Computed values

Calculations on Ti_V in vanadium pentoxide (C2/m, No. 12) with HSE yield a charge-state transition level (+/2+) referenced to the VBM of 1.28 eV, a charge-state transition level (+/2+) under the CBM of 1.85 eV, a charge-state transition level (-/+) referenced to the VBM of 1.59 eV and a charge-state transition level (-/+) under the CBM of 1.54 eV.

With r²SCAN with HSE06 band edges, we obtain for C_O in strontium orthogermanate (Fddd, No. 70) (remark: further charges may be stable) a charge-state transition level (3+/4+) referenced to the VBM of 1.26 eV, a charge-state transition level (3+/4+) under the CBM of 3.97 eV, a charge-state transition level (2+/3+) referenced to the VBM of 1.70 eV, a charge-state transition level (2+/3+) under the CBM of 3.54 eV, a charge-state transition level (+/2+) referenced to the VBM of 2.53 eV and a charge-state transition level (+/2+) under the CBM of 2.70 eV.